Computed values

Ta$_{3}$Nb$_{2}$Si$_{2}$C$_{3}$ (space group Imm2) by PET-MAD-S 1.6 (machine-learned potential) (remark: doubtful: the cell and its end members may not have kept one structure) → energy relative to the composition-weighted average of Ta$_{3}$Nb$_{2}$C$_{5}$ and Ta$_{3}$Nb$_{2}$Si$_{5}$ in their Immm forms 230.1 meV/atom